DFT results

Task: estimate the r2SCAN result for a (10-1)-oriented monoclinic Ca1 O4 Si1 Sr1 surface [P21/c, No. 14].
Answer: surface energy 0.90 J/m²

Q: What does r2SCAN give for a (010)-oriented triclinic La4 O13 Si4 surface [P-1, No. 2]?
A: The surface energy is 0.78 J/m².

Q: What does r2SCAN give for the (01-11) surface of NaZr2S3 [P-3m1]?
A: The surface energy is 0.66 J/m².

Task: estimate the r2SCAN result for a (001)-oriented C11b NbSi2 surface.
Answer: surface energy 1.71 J/m²

Task: estimate the r2SCAN result for the (001) surface of Na15Mg4Al7Sn4O30 [C2] (another cut) (remark: may be polar).
Answer: surface energy 3.02 J/m²

Q: What does r2SCAN give for a (211)-oriented cubic O7 Po2 Y2 surface [Fd-3m, No. 227] (remark: perhaps lowered by a distortion)?
A: The surface energy is 0.66 J/m².

Q: What does r2SCAN give for a (051)-oriented orthorhombic As4 Be9 Te6 Zn3 surface [C222, No. 21]?
A: The surface energy is 0.48 J/m².

Q: What does r2SCAN+rVV10 give for a (101)-oriented tetragonal In1 Li1 Mg2 Te4 surface [I-42m, No. 121]?
A: The surface energy is 0.51 J/m².

Task: estimate the r2SCAN result for a (001)-oriented monoclinic Na1 Si1 Sr1 Te3 surface [C2/m, No. 12] (remark: may be polar).
Answer: surface energy 0.58 J/m²

Task: estimate the r2SCAN result for the (001) surface of Fe6CoPd [P4/mmm].
Answer: surface energy 1.91 J/m²

Q: What does r2SCAN give for a (001)-oriented orthorhombic P4 Ta2 Ti1 W1 surface [Pmm2, No. 25]?
A: The surface energy is 2.18 J/m².

Task: estimate the r2SCAN result for a (001)-oriented orthorhombic Ir2 Ru3 V1 surface [Cmcm, No. 63].
Answer: surface energy 2.77 J/m²

Task: estimate the r2SCAN result for a (110)-oriented cubic Co3 Fe1 Ga2 Ti2 surface [Pn-3m, No. 224].
Answer: surface energy 2.36 J/m²

Task: estimate the r2SCAN result for a (010)-oriented orthorhombic Ca3 Mg1 O4 surface [Cmmm, No. 65].
Answer: surface energy 0.79 J/m²

Task: estimate the r2SCAN+rVV10 result for a (111)-oriented cubic In1 Pt1 Sn1 surface [F-43m, No. 216].
Answer: surface energy 1.02 J/m²

Task: estimate the r2SCAN result for a (02-21)-oriented rhombohedral Bi1 K3 Na9 Nb3 O16 surface [R3m, No. 160] (remark: may be polar).
Answer: surface energy 0.40 J/m²

Q: What does r2SCAN give for a (10-14)-oriented rhombohedral B1 Dy1 O3 surface [R-3c, No. 167]?
A: The surface energy is 0.91 J/m².

Task: estimate the r2SCAN result for the (14-50) surface of Y3IrPd3 [R-3].
Answer: surface energy 1.35 J/m²

Task: estimate the r2SCAN result for a (0001)-oriented trigonal B1 In1 Ti1 surface [P-3m1, No. 164].
Answer: surface energy 0.33 J/m²

Task: estimate the PBEsol result for a (10-10)-oriented hexagonal Ga1 La3 Mg3 Ni2 surface [P-62m, No. 189] (spin polarisation off).
Answer: surface energy 1.01 J/m²

Q: What does r2SCAN+rVV10 give for a (211)-oriented CsCl-type LaAs surface (remark: perhaps lowered by a distortion)?
A: The surface energy is 0.77 J/m².

Task: estimate the r2SCAN result for a (211)-oriented tetragonal Cr2 Si1 surface [I4/mcm, No. 140].
Answer: surface energy 1.75 J/m²

Q: What does r2SCAN give for the (114) surface of TiSi2 [I41/amd]?
A: The surface energy is 1.69 J/m².

Q: What does r2SCAN+rVV10 give for a (010)-oriented orthorhombic Na3 Nb1 Se4 surface [Fdd2, No. 43]?
A: The surface energy is 0.34 J/m².